* Ca3NiAl3Si2 [P-62m], (10-10) surface, 17.7 Å film: HISS near-Fermi-level density of states (DOS, window half-width ≈ 0.2 eV) 0.428 states/eV per atom
* Ga3Rh2RuSc3 [P-62m, #189], (10-10) face, 12.6 Å film: BEEF-vdW near-Fermi-level density of states (DOS, window half-width ≈ 0.2 eV) 0.650 states/eV per atom
* Mn5Nb4Zr [P4/mmm, #123], (101) face, 6.0 Å film: DFT (PBEsol) near-Fermi-level density of states (DOS, window half-width ≈ 0.2 eV) 0.912 states/eV per atom, spin polarisation in the vicinity of the Fermi level 0.80 %, highest spin moment of any atom 3.713 μ_B
* HfTaSi [P4/nmm], (100) surface, 11.3 Å film: r2SCAN meta-GGA near-Fermi-level density of states (DOS, window half-width ≈ 0.2 eV) 0.655 states/eV per atom
* Mn2ZnC [P63/mmc]: DFT (PBEsol) near-Fermi-level density of states (DOS, window half-width ≈ 0.2 eV) 0.557 states/eV per atom, spin polarisation in the vicinity of the Fermi level 13.44 %, highest spin moment of any atom 1.848 μ_B
* AgCuLa2 [Pmn2_1, #31]: r2SCAN meta-GGA near-Fermi-level density of states (DOS, window half-width ≈ 0.2 eV) 0.672 states/eV per atom
* O4Sc4Se4Ti [C2/m, #12], (100) face, 6.6 Å film: DFT (PBEsol) near-Fermi-level density of states (DOS, window half-width ≈ 0.2 eV) 0.378 states/eV per atom
* Au6RhZr2 [C2/m, #12], (010) face, 5.8 Å film: DFT (PBEsol) near-Fermi-level density of states (DOS, window half-width ≈ 0.2 eV) 0.590 states/eV per atom